Calculated properties

We ran DFT (r2SCAN) on Y2Zr2O7 (P-1, triclinic) and found that its mean atomic volume is 13.3 Å³ per atom.
When Ti16Co13 (I-43m) is calculated with DFT (r2SCAN), the mean atomic volume is 13.6 Å³ per atom.
When Cs2Mo3O10 (C2/c, monoclinic) is calculated with hybrid DFT (HSE06), the mean atomic volume is 20.1 Å³ per atom.
We ran PBE0 on Sc4Ga2O9 (Cmc21) and found that its mean atomic volume is 11.2 Å³ per atom.